Calculated properties

Crystal	Case	Functional	Remark	Distance between the attacked Ga and the leaving O [Å]	Interatomic distance from the attacked Ga center to the Br of the reacting molecule [Å]	d(Br_molecule–H_transferred) [Å]	O(leaving)–H(transferred) distance [Å]
non-crystalline Ga2O3	reaction Ga-O + HBr → Ga-Br + H-O of one molecule with one Ga-O bond, product structure, from one representative bond of length 2.01 Å between the attacked Ga (bound to 6 O) and the departing O (bound to 3 Ga, at 107° and 131° to the bond)	r2SCAN+rVV10	a learned potential made the glass; other bonds change too; the molecule falls apart with no barrier	3.58	2.43	2.44	0.98